Relaxed structures from a DFT study of Co substituting for Ni at the (111) twin boundary in MnP-type NiSi

They can include metastable forms and reference structures, such as a clean host or a free molecule. Learned potentials proposed many of the starting structures, and made any amorphous part.

A slab (CoNi119Si120), relaxed in r2SCAN with the first 42 atoms held:
240
Lattice="10.3848 6.2326 0 -7.9396 6.2326 0 0 0 37.08" pbc="T T F"
Si -6.46 6.604 17.323
Si -0.352 6.603 17.323
Si 5.756 6.603 17.323
Ni -4.723 5.061 17.432
Ni 1.385 5.062 17.432
Ni 7.494 5.061 17.432
Si -2.501 4.282 17.643
Si 3.607 4.282 17.643
Si 1.776 10.515 17.643
Ni 2.162 2.571 17.686
Si -0.055 3.265 17.675
Ni 0.33 8.804 17.686
Ni 6.438 8.804 17.686
Si -1.886 9.498 17.675
Si 4.222 9.498 17.675
Si -4.05 7.264 17.844
Si 2.059 7.263 17.844
Si 8.167 7.263 17.844
Ni 0.085 1.333 18.978
Ni -0.811 5.036 18.977
Ni 5.298 5.035 18.977
Ni -1.746 7.565 18.978
Ni 4.362 7.565 18.978
Ni 3.466 11.268 18.977
Si -4.04 7.27 20.108
Si 2.068 7.269 20.108
Si 8.176 7.269 20.108
Ni 2.168 2.575 20.275
Si -0.048 3.268 20.272
Si -2.494 4.283 20.309
Si 3.614 4.283 20.309
Ni 0.337 8.808 20.275
Ni 6.445 8.808 20.275
Si -1.879 9.5 20.272
Si 4.229 9.5 20.272
Si 1.783 10.516 20.309
Ni -4.713 5.064 20.511
Ni 1.395 5.064 20.511
Ni 7.504 5.064 20.511
Si -6.449 6.605 20.629
Si -0.341 6.605 20.629
Si 5.767 6.605 20.629
Ni -0.961 1 6.498
Ni -2.792 7.233 6.498
Ni 3.316 7.233 6.498
Ni -1.702 4.899 6.86
Ni 4.406 4.899 6.86
Ni 2.574 11.132 6.86
Si -5.632 5.254 7.185
Si 0.477 5.254 7.185
Si 6.585 5.254 7.184
Si 0.716 1.933 7.529
Si -1.793 2.803 7.473
Si 4.315 2.803 7.473
Si -1.116 8.166 7.529
Si 4.992 8.166 7.529
Si 2.484 9.036 7.473
Ni -3.953 3.65 7.609
Ni 2.155 3.65 7.609
Ni 0.324 9.882 7.609
Ni -5.075 7.37 7.869
Ni 1.033 7.37 7.869
Ni 7.141 7.37 7.869
Si -3.357 5.817 8.052
Si 2.751 5.817 8.052
Si 8.859 5.818 8.052
Ni -7.154 6.217 8.806
Ni -1.045 6.217 8.806
Ni 5.063 6.217 8.806
Ni -0.141 3.713 8.914
Ni 5.967 3.713 8.914
Ni 4.136 9.945 8.914
Si -4.02 4.027 9.793
Si 2.088 4.027 9.793
Si 0.257 10.26 9.793
Ni -2.258 2.537 9.916
Ni 3.85 2.537 9.916
Ni 2.019 8.769 9.916
Si 0.001 1.758 10.109
Si -5.479 6.99 10.11
Si 0.629 6.99 10.11
Si 6.737 6.99 10.11
Si -1.83 7.991 10.109
Si 4.278 7.991 10.109
Ni -3.239 6.22 10.315
Ni 2.869 6.22 10.315
Ni 8.977 6.22 10.315
Si -1.516 4.673 10.481
Si 4.593 4.673 10.481
Si 2.761 10.906 10.481
Ni -5.393 4.996 11.281
Ni 0.715 4.996 11.281
Ni 6.823 4.996 11.281
Ni 1.69 2.501 11.529
Ni -0.141 8.734 11.529
Ni 5.967 8.734 11.529
Si -2.16 2.815 12.206
Si 3.948 2.815 12.206
Si 2.116 9.048 12.206
Ni -0.445 1.293 12.439
Ni -2.277 7.525 12.439
Ni 3.832 7.525 12.439
Si -3.676 5.759 12.604
Si 2.432 5.759 12.604
Si 8.54 5.759 12.604
Si -6.137 6.748 12.669
Si -0.029 6.748 12.669
Si 6.079 6.748 12.669
Ni -1.428 4.984 12.79
Ni 4.68 4.984 12.79
Ni 2.848 11.217 12.79
Si 0.28 3.453 13.023
Si -1.551 9.686 13.023
Si 4.557 9.686 13.023
Ni -3.561 3.759 13.736
Ni 2.547 3.759 13.736
Ni 0.716 9.992 13.736
Ni -4.411 7.508 13.989
Ni 1.698 7.508 13.99
Ni 7.806 7.507 13.989
Si -0.323 1.558 14.73
Si -2.155 7.79 14.73
Si 3.953 7.79 14.73
Ni -6.545 6.265 14.98
Ni -0.437 6.265 14.98
Ni 5.672 6.265 14.98
Si -1.845 4.519 15.084
Si 4.263 4.519 15.084
Si 2.431 10.751 15.084
Si -4.31 5.504 15.171
Si 1.798 5.504 15.171
Si 7.906 5.504 15.171
Ni 0.403 3.722 15.307
Ni -1.428 9.954 15.307
Ni 4.68 9.955 15.307
Si 2.115 2.201 15.479
Si 0.284 8.434 15.48
Si 6.392 8.434 15.48
Ni -1.718 2.547 16.219
Ni -3.549 8.78 16.219
Ni 2.559 8.78 16.219
Ni -2.574 6.267 16.495
Ni 3.534 6.267 16.495
Ni 9.643 6.267 16.495
Ni -2.561 6.27 21.452
Ni 3.548 6.27 21.451
Ni 9.656 6.269 21.451
Ni -1.707 2.551 21.733
Ni -3.538 8.783 21.735
Ni 2.569 8.784 21.734
Si 2.128 2.199 22.477
Si 0.296 8.432 22.477
Si 6.404 8.433 22.476
Ni 0.418 3.721 22.635
Ni -1.415 9.953 22.636
Ni 4.695 9.953 22.634
Si -4.3 5.506 22.774
Si 1.809 5.505 22.773
Si 7.917 5.505 22.772
Si -1.832 4.523 22.87
Si 4.276 4.524 22.866
Si 2.445 10.755 22.872
Ni -6.535 6.266 22.979
Ni -0.426 6.266 22.979
Ni 5.682 6.266 22.976
Si -0.311 1.56 23.216
Si -2.143 7.791 23.22
Si 3.965 7.792 23.217
Ni -4.398 7.504 23.964
Ni 1.712 7.504 23.961
Ni 7.819 7.506 23.958
Ni -3.552 3.763 24.21
Ni 2.559 3.761 24.209
Ni 0.726 9.993 24.212
Si 0.299 3.454 24.925
Si -1.533 9.679 24.926
Si 4.573 9.684 24.923
Ni -1.416 4.99 25.17
Ni 4.695 4.987 25.162
Ni 2.859 11.22 25.174
Si -3.66 5.758 25.349
Si 2.45 5.756 25.344
Si 8.555 5.76 25.34
Si -6.115 6.74 25.293
Si -0.002 6.739 25.296
Si 6.103 6.742 25.29
Ni -0.424 1.29 25.504
Ni -2.253 7.521 25.51
Ni 3.854 7.523 25.506
Si -2.144 2.818 25.717
Si 3.964 2.816 25.726
Si 2.13 9.047 25.723
Ni 1.709 2.496 26.429
Ni -0.124 8.727 26.437
Ni 5.985 8.732 26.43
Ni -5.37 4.976 26.666
Ni 0.748 4.976 26.67
Ni 6.85 4.979 26.66
Si -1.506 4.686 27.48
Si 4.602 4.683 27.469
Si 2.77 10.914 27.485
Ni -3.219 6.211 27.628
Ni 2.892 6.213 27.622
Ni 9.001 6.212 27.619
Si 0.031 1.728 27.823
Si -1.801 7.959 27.837
Si 4.307 7.963 27.827
Si 0.631 6.948 27.877
Si -5.478 6.954 27.869
Si 6.74 6.954 27.863
Ni -2.241 2.498 27.978
Ni 3.866 2.502 27.986
Ni 2.029 8.732 27.985
Si -3.957 4.05 28.176
Si 2.155 4.044 28.185
Si 0.317 10.286 28.174
Ni -0.123 3.709 28.945
Ni 5.997 3.721 28.944
Ni 4.159 9.943 28.959
Ni 5.024 6.205 29.238
Ni -7.199 6.214 29.253
Ni -1.086 6.204 29.265
Si -3.225 5.876 30.016
Si 2.886 5.864 30.012
Si 8.983 5.888 30.008
Ni -5.075 7.361 30.081
Ni 1.011 7.358 30.105
Ni 7.124 7.359 30.09
Si -1.776 2.761 30.336
Ni -3.922 3.613 30.342
Co 2.18 3.639 30.322
Si 2.496 8.988 30.347
Ni 0.355 9.85 30.338
Si 0.644 2.005 30.391
Si 4.301 2.824 30.358
Si -1.248 8.219 30.394
Si 4.888 8.198 30.389
Si -5.512 5.223 30.58
Si 0.618 5.203 30.564
Si 6.697 5.213 30.592

A slab (CoNi119Si120), relaxed in r2SCAN with the first 42 atoms held:
240
Lattice="10.3848 6.2326 0 -7.9396 6.2326 0 0 0 37.08" pbc="T T F"
Si -6.46 6.604 17.323
Si -0.352 6.603 17.323
Si 5.756 6.603 17.323
Ni -4.723 5.061 17.432
Ni 1.385 5.062 17.432
Ni 7.494 5.061 17.432
Si -2.501 4.282 17.643
Si 3.607 4.282 17.643
Si 1.776 10.515 17.643
Ni 2.162 2.571 17.686
Si -0.055 3.265 17.675
Ni 0.33 8.804 17.686
Ni 6.438 8.804 17.686
Si -1.886 9.498 17.675
Si 4.222 9.498 17.675
Si -4.05 7.264 17.844
Si 2.059 7.263 17.844
Si 8.167 7.263 17.844
Ni 0.085 1.333 18.978
Ni -0.811 5.036 18.977
Ni 5.298 5.035 18.977
Ni -1.746 7.565 18.978
Ni 4.362 7.565 18.978
Ni 3.466 11.268 18.977
Si -4.04 7.27 20.108
Si 2.068 7.269 20.108
Si 8.176 7.269 20.108
Ni 2.168 2.575 20.275
Si -0.048 3.268 20.272
Si -2.494 4.283 20.309
Si 3.614 4.283 20.309
Ni 0.337 8.808 20.275
Ni 6.445 8.808 20.275
Si -1.879 9.5 20.272
Si 4.229 9.5 20.272
Si 1.783 10.516 20.309
Ni -4.713 5.064 20.511
Ni 1.395 5.064 20.511
Ni 7.504 5.064 20.511
Si -6.449 6.605 20.629
Si -0.341 6.605 20.629
Si 5.767 6.605 20.629
Ni -0.929 1.013 6.529
Ni -2.813 7.235 6.491
Ni 3.307 7.213 6.497
Ni -1.689 4.904 6.853
Ni 4.407 4.917 6.87
Ni 2.573 11.107 6.864
Si 0.51 5.193 7.198
Si -5.638 5.253 7.19
Si 6.583 5.259 7.192
Si 0.738 1.985 7.54
Si -1.79 2.813 7.49
Si 4.285 2.812 7.454
Si 4.994 8.142 7.521
Si -1.14 8.164 7.528
Si 2.468 9.012 7.471
Ni -3.962 3.64 7.603
Co 2.167 3.67 7.638
Ni 0.313 9.874 7.605
Ni 1.01 7.356 7.843
Ni -5.073 7.358 7.874
Ni 7.15 7.37 7.878
Si -3.358 5.806 8.042
Si 8.856 5.806 8.046
Si 2.737 5.816 8.067
Ni -7.173 6.23 8.788
Ni -1.049 6.211 8.798
Ni 5.065 6.213 8.82
Ni -0.15 3.709 8.95
Ni 5.962 3.707 8.907
Ni 4.125 9.931 8.899
Si -4.029 4.021 9.787
Si 2.091 4.02 9.787
Si 0.253 10.252 9.789
Ni -2.258 2.538 9.926
Ni 3.848 2.533 9.911
Ni 2.015 8.762 9.915
Si -0.004 1.751 10.123
Si -5.491 6.985 10.105
Si 0.633 6.978 10.094
Si 6.739 6.992 10.116
Si -1.833 7.983 10.101
Si 4.277 7.988 10.111
Ni -3.249 6.216 10.305
Ni 2.874 6.217 10.33
Ni 8.972 6.213 10.313
Si -1.524 4.679 10.49
Si 4.593 4.664 10.485
Si 2.762 10.905 10.468
Ni -5.395 4.991 11.281
Ni 0.719 4.992 11.279
Ni 6.823 4.993 11.279
Ni 1.69 2.497 11.534
Ni -0.141 8.726 11.523
Ni 5.968 8.734 11.532
Si -2.16 2.815 12.215
Si 3.947 2.811 12.201
Si 2.115 9.043 12.203
Ni -0.448 1.288 12.445
Ni -2.276 7.521 12.434
Ni 3.832 7.524 12.442
Si -3.676 5.756 12.598
Si 2.431 5.756 12.609
Si 8.538 5.755 12.603
Si -6.14 6.743 12.667
Si -0.027 6.745 12.666
Si 6.078 6.746 12.67
Ni -1.428 4.984 12.795
Ni 4.681 4.98 12.793
Ni 2.845 11.213 12.785
Si 0.281 3.453 13.024
Si -1.55 9.68 13.018
Si 4.554 9.683 13.024
Ni -3.564 3.759 13.738
Ni 2.549 3.756 13.738
Ni 0.716 9.988 13.734
Ni -4.412 7.505 13.985
Ni 1.697 7.506 13.991
Ni 7.804 7.504 13.992
Si -0.324 1.557 14.733
Si -2.156 7.788 14.726
Si 3.953 7.789 14.731
Ni -6.545 6.264 14.979
Ni -0.437 6.263 14.98
Ni 5.672 6.264 14.98
Si -1.846 4.518 15.086
Si 4.263 4.518 15.086
Si 2.431 10.75 15.082
Si -4.311 5.504 15.17
Si 1.798 5.503 15.171
Si 7.906 5.5 15.171
Ni 0.403 3.721 15.308
Ni -1.429 9.952 15.303
Ni 4.68 9.954 15.307
Si 2.115 2.199 15.479
Si 0.283 8.432 15.48
Si 6.392 8.433 15.481
Ni -1.718 2.547 16.22
Ni -3.549 8.779 16.218
Ni 2.559 8.78 16.219
Ni -2.575 6.267 16.494
Ni 3.535 6.266 16.495
Ni 9.642 6.265 16.495
Ni -2.56 6.271 21.451
Ni 3.548 6.271 21.451
Ni 9.656 6.271 21.451
Ni -1.708 2.552 21.734
Ni -3.54 8.785 21.734
Ni 2.569 8.785 21.734
Si 2.126 2.203 22.477
Si 0.295 8.436 22.477
Si 6.403 8.436 22.477
Ni 0.417 3.724 22.634
Ni -1.415 9.957 22.634
Ni 4.694 9.957 22.634
Si -4.301 5.509 22.773
Si 1.807 5.509 22.773
Si 7.915 5.509 22.772
Si -1.833 4.525 22.871
Si 4.275 4.525 22.87
Si 2.444 10.758 22.87
Ni -6.536 6.269 22.979
Ni -0.428 6.269 22.979
Ni 5.68 6.269 22.979
Si -0.312 1.563 23.217
Si -2.144 7.795 23.218
Si 3.964 7.795 23.217
Ni -4.399 7.51 23.961
Ni 1.709 7.509 23.961
Ni 7.817 7.509 23.961
Ni -3.553 3.766 24.211
Ni 2.555 3.766 24.211
Ni 0.724 9.999 24.211
Si 0.294 3.456 24.923
Si -1.537 9.689 24.923
Si 4.571 9.689 24.923
Ni -1.419 4.994 25.171
Ni 4.689 4.994 25.171
Ni 2.858 11.227 25.172
Si -3.663 5.764 25.342
Si 2.445 5.764 25.342
Si 8.553 5.764 25.342
Si -6.116 6.749 25.293
Si -0.007 6.749 25.293
Si 6.101 6.749 25.293
Ni -0.425 1.296 25.507
Ni -2.257 7.529 25.508
Ni 3.852 7.529 25.507
Si -2.148 2.822 25.723
Si 3.961 2.822 25.723
Si 2.129 9.054 25.723
Ni 1.705 2.505 26.434
Ni -0.127 8.737 26.434
Ni 5.982 8.737 26.434
Ni -5.37 4.985 26.663
Ni 0.738 4.985 26.662
Ni 6.846 4.985 26.663
Si -1.507 4.688 27.48
Si 4.601 4.689 27.48
Si 2.769 10.921 27.48
Ni -3.218 6.221 27.619
Ni 2.891 6.221 27.619
Ni 8.999 6.221 27.619
Si 0.028 1.737 27.831
Si -1.803 7.97 27.831
Si 4.305 7.97 27.831
Si -5.479 6.959 27.867
Si 0.629 6.96 27.867
Si 6.737 6.959 27.867
Ni -2.246 2.507 27.986
Ni 3.862 2.507 27.986
Ni 2.03 8.74 27.986
Si -3.959 4.062 28.173
Si 2.149 4.062 28.172
Si 0.318 10.295 28.172
Ni -0.112 3.724 28.952
Ni 5.996 3.724 28.952
Ni 4.165 9.957 28.952
Ni -7.191 6.212 29.25
Ni -1.083 6.211 29.25
Ni 5.025 6.212 29.25
Si -3.228 5.896 30.006
Si 2.88 5.896 30.005
Si 8.988 5.895 30.006
Ni -5.089 7.367 30.094
Ni 1.019 7.367 30.094
Ni 7.127 7.367 30.094
Si -1.77 2.768 30.346
Si 4.338 2.768 30.347
Ni -3.912 3.625 30.338
Ni 2.196 3.625 30.337
Si 2.507 9.001 30.347
Ni 0.364 9.857 30.337
Si 0.613 1.983 30.392
Si -1.218 8.215 30.392
Si 4.89 8.215 30.392
Si -5.512 5.22 30.598
Si 0.596 5.219 30.598
Si 6.704 5.219 30.598

A slab (CoNi119Si120), relaxed in r2SCAN with the first 42 atoms held:
240
Lattice="10.3848 6.2326 0 -7.9396 6.2326 0 0 0 37.08" pbc="T T F"
Si -6.46 6.604 17.323
Si -0.352 6.603 17.323
Si 5.756 6.603 17.323
Ni -4.723 5.061 17.432
Ni 1.385 5.062 17.432
Ni 7.494 5.061 17.432
Si -2.501 4.282 17.643
Si 3.607 4.282 17.643
Si 1.776 10.515 17.643
Ni 2.162 2.571 17.686
Si -0.055 3.265 17.675
Ni 0.33 8.804 17.686
Ni 6.438 8.804 17.686
Si -1.886 9.498 17.675
Si 4.222 9.498 17.675
Si -4.05 7.264 17.844
Si 2.059 7.263 17.844
Si 8.167 7.263 17.844
Ni 0.085 1.333 18.978
Ni -0.811 5.036 18.977
Ni 5.298 5.035 18.977
Ni -1.746 7.565 18.978
Ni 4.362 7.565 18.978
Ni 3.466 11.268 18.977
Si -4.04 7.27 20.108
Si 2.068 7.269 20.108
Si 8.176 7.269 20.108
Ni 2.168 2.575 20.275
Si -0.048 3.268 20.272
Si -2.494 4.283 20.309
Si 3.614 4.283 20.309
Ni 0.337 8.808 20.275
Ni 6.445 8.808 20.275
Si -1.879 9.5 20.272
Si 4.229 9.5 20.272
Si 1.783 10.516 20.309
Ni -4.713 5.064 20.511
Ni 1.395 5.064 20.511
Ni 7.504 5.064 20.511
Si -6.449 6.605 20.629
Si -0.341 6.605 20.629
Si 5.767 6.605 20.629
Ni -0.964 0.999 6.49
Ni -2.788 7.224 6.504
Ni 3.322 7.238 6.495
Ni -1.7 4.89 6.88
Ni 4.409 4.894 6.86
Ni 2.578 11.137 6.862
Si -5.627 5.249 7.191
Si 0.474 5.252 7.247
Si 6.588 5.255 7.19
Si -1.774 2.798 7.521
Si 4.309 2.796 7.472
Si -1.119 8.175 7.532
Si 4.995 8.165 7.537
Si 2.487 9.039 7.474
Si 0.692 1.945 7.569
Ni -3.949 3.649 7.609
Ni 2.158 3.653 7.591
Ni 0.327 9.888 7.611
Ni -5.086 7.368 7.864
Ni 1.037 7.375 7.871
Ni 7.146 7.371 7.868
Si 2.764 5.821 8.05
Si -3.36 5.82 8.06
Si 8.867 5.824 8.059
Ni -7.148 6.21 8.813
Ni -1.052 6.233 8.804
Ni 5.067 6.213 8.807
Co -0.146 3.698 8.905
Ni 5.962 3.718 8.915
Ni 4.138 9.941 8.919
Si -4.018 4.027 9.793
Si 2.057 4.011 9.775
Si 0.257 10.262 9.795
Ni -2.263 2.531 9.928
Ni 3.849 2.537 9.921
Ni 2.017 8.769 9.918
Si 0.012 1.78 10.103
Si -5.469 6.985 10.111
Si 0.628 6.987 10.11
Si 6.742 6.985 10.11
Si -1.833 7.994 10.11
Si 4.276 7.984 10.111
Ni -3.228 6.21 10.326
Ni 2.866 6.216 10.312
Ni 8.989 6.225 10.317
Si -1.494 4.657 10.459
Si 4.583 4.671 10.481
Si 2.763 10.902 10.484
Ni -5.391 4.991 11.281
Ni 0.721 4.992 11.282
Ni 6.823 4.996 11.28
Ni 1.704 2.495 11.541
Ni -0.139 8.734 11.53
Ni 5.973 8.734 11.527
Si -2.159 2.812 12.215
Si 3.954 2.816 12.21
Si 2.117 9.044 12.207
Ni -0.441 1.293 12.437
Ni -2.273 7.524 12.441
Ni 3.833 7.522 12.439
Si -3.676 5.757 12.608
Si 2.434 5.754 12.601
Si 8.542 5.76 12.602
Si -6.136 6.741 12.671
Si -0.026 6.745 12.666
Si 6.08 6.747 12.67
Ni -1.43 4.983 12.779
Ni 4.68 4.983 12.791
Ni 2.849 11.214 12.791
Si 0.282 3.453 13.022
Si -1.549 9.685 13.024
Si 4.559 9.682 13.022
Ni -3.56 3.756 13.74
Ni 2.55 3.758 13.74
Ni 0.717 9.991 13.736
Ni -4.412 7.507 13.989
Ni 1.698 7.503 13.989
Ni 7.806 7.505 13.993
Si -0.323 1.558 14.728
Si -2.155 7.79 14.731
Si 3.954 7.79 14.729
Ni -6.545 6.263 14.982
Ni -0.436 6.265 14.977
Ni 5.672 6.264 14.98
Si -1.843 4.52 15.081
Si 4.264 4.518 15.086
Si 2.431 10.751 15.085
Si -4.31 5.504 15.171
Si 1.799 5.502 15.17
Si 7.907 5.502 15.17
Ni 0.403 3.722 15.307
Ni -1.427 9.954 15.308
Ni 4.68 9.953 15.306
Si 2.115 2.2 15.48
Si 0.286 8.433 15.479
Si 6.391 8.432 15.481
Ni -1.718 2.548 16.218
Ni -3.549 8.78 16.219
Ni 2.56 8.779 16.219
Ni -2.574 6.267 16.495
Ni 3.535 6.267 16.494
Ni 9.642 6.267 16.494
Ni -2.56 6.27 21.451
Ni 3.548 6.27 21.451
Ni 9.656 6.27 21.451
Ni -1.707 2.551 21.734
Ni -3.539 8.784 21.734
Ni 2.569 8.784 21.734
Si 2.128 2.2 22.477
Si 0.296 8.433 22.477
Si 6.405 8.433 22.477
Ni 0.418 3.721 22.634
Ni -1.413 9.954 22.634
Ni 4.695 9.954 22.634
Si -4.299 5.506 22.773
Si 1.809 5.506 22.773
Si 7.917 5.506 22.773
Si -1.832 4.523 22.87
Si 4.276 4.523 22.87
Si 2.445 10.756 22.87
Ni -6.535 6.267 22.979
Ni -0.426 6.267 22.979
Ni 5.682 6.267 22.979
Si -0.311 1.56 23.217
Si -2.142 7.793 23.217
Si 3.966 7.793 23.217
Ni -4.397 7.505 23.961
Ni 1.711 7.505 23.961
Ni 7.819 7.505 23.961
Ni -3.55 3.762 24.211
Ni 2.558 3.762 24.211
Ni 0.727 9.994 24.211
Si 0.297 3.451 24.923
Si -1.534 9.684 24.923
Si 4.574 9.684 24.923
Ni -1.416 4.989 25.171
Ni 4.692 4.989 25.171
Ni 2.86 11.222 25.171
Si -3.661 5.759 25.341
Si 2.448 5.759 25.341
Si 8.556 5.759 25.341
Si -6.113 6.743 25.293
Si -0.004 6.743 25.293
Si 6.104 6.743 25.293
Ni -0.422 1.291 25.507
Ni -2.253 7.523 25.507
Ni 3.855 7.523 25.507
Si -2.145 2.816 25.722
Si 3.964 2.816 25.722
Si 2.132 9.049 25.722
Ni 1.708 2.498 26.434
Ni -0.123 8.731 26.433
Ni 5.985 8.731 26.434
Ni -5.367 4.978 26.662
Ni 0.741 4.978 26.662
Ni 6.85 4.978 26.662
Si -1.503 4.681 27.48
Si 4.605 4.681 27.48
Si 2.773 10.914 27.48
Ni -3.214 6.213 27.618
Ni 2.895 6.213 27.618
Ni 9.003 6.213 27.618
Si 0.032 1.73 27.831
Si -1.799 7.963 27.831
Si 4.309 7.962 27.831
Si -5.475 6.953 27.867
Si 0.633 6.953 27.867
Si 6.741 6.953 27.867
Ni -2.242 2.5 27.985
Ni 3.866 2.5 27.985
Ni 2.034 8.733 27.985
Si -3.955 4.055 28.172
Si 2.153 4.055 28.172
Si 0.322 10.288 28.172
Ni -0.107 3.716 28.952
Ni 6.001 3.716 28.952
Ni 4.17 9.949 28.952
Ni -7.186 6.204 29.25
Ni -1.078 6.204 29.25
Ni 5.03 6.204 29.25
Si -3.224 5.888 30.006
Si 2.884 5.888 30.005
Si 8.993 5.888 30.006
Ni -5.085 7.359 30.094
Ni 1.023 7.359 30.094
Ni 7.132 7.359 30.094
Si -1.765 2.76 30.346
Si 4.343 2.76 30.346
Ni -3.907 3.617 30.337
Ni 2.201 3.617 30.337
Si 2.511 8.993 30.346
Ni 0.369 9.849 30.337
Si 0.618 1.975 30.392
Si -1.214 8.207 30.392
Si 4.895 8.207 30.392
Si -5.508 5.211 30.597
Si 0.6 5.211 30.597
Si 6.709 5.211 30.597
